Compound	System	Method	Remark	Result
non-crystalline In–Ga–Zn oxide with [In]:[Ga]:[Zn] = 1:3:6	O atom (neighbours Ga at 1.80 Å (which has 4 O), Ga at 1.85 Å (4 O), Zn at 2.06 Å (4 O); 3.22 Å from the defect) at an O vacancy (charge +2; the missing O was bonded to 2 Ga and 1 Zn; nearest metals Ga at 1.8 Å, Zn at 2.0 Å, Ga at 2.7 Å, Zn at 3.0 Å and Zn at 3.5 Å)	HSE06 on r2SCAN geometries	such values missed their lab check; a learned potential made the glass; includes a lasting rearrangement of the glass; the sign means little, as η is near 1	quadrupole coupling C_Q of ¹⁷O 5.51 MHz; field-gradient asymmetry η 0.93
In2O3 with an amorphous structure	O atom (bonded to 4 In; 3.86 Å from the defect) at interstitial H (charge -1; as a hydroxyl; nearest metals In at 2.6 Å, In at 2.6 Å, In at 2.8 Å, In at 2.9 Å and In at 3.0 Å)	HSE06 on r2SCAN geometries	such values missed their lab check; a learned potential made the glass; it may ionize in a larger cell; metals trap two of the electrons, and in HSE06 such forms are almost never as stable as charge +1; includes a lasting rearrangement of the glass; the sign means little, as η is near 1	quadrupole coupling C_Q of ¹⁷O 2.10 MHz
amorphous In-Zn-O with In:Zn = 1:3	O atom (bonded to 4 Zn at 1.91 to 2.07 Å), pristine, quenched model 3	HSE06 on r2SCAN geometries	such values missed their lab check; a learned potential made the glass	quadrupole coupling C_Q of ¹⁷O 1.58 MHz
non-crystalline In–Ga–Zn oxide with [In]:[Ga]:[Zn] = 4:2:3	O atom (bonded to 2 In and 1 Zn; 2.88 Å from the defect) at interstitial H (charge -1; as a hydroxyl; nearest metals Ga at 2.4 Å, Zn at 2.5 Å, Ga at 2.8 Å, Ga at 2.9 Å and In at 3.0 Å)	LAK on r2SCAN geometries	such values missed their lab check; a learned potential made the glass; it may ionize in a larger cell; metals trap two of the electrons, and in HSE06 such forms are almost never as stable as charge +1; includes a lasting rearrangement of the glass	quadrupole coupling C_Q of ¹⁷O 5.34 MHz